DFT results

K2Au4AsPSe8 (P222)
functional: LDA
remark: doubtful: it includes the strain energy of another functional's geometry
mixing energy relative to KAu2PSe4 and KAu2AsSe4 in the I222 structure: 0.207 meV per atom